Calculated properties

Task: estimate the DFT (r2SCAN) result for Na$_{4}$CuPdF$_{8}$ (No. 2) (biaxial ε$_{∥}$ = +0.8%, (100) plane).
Answer: net magnetization 0.07 μB per atom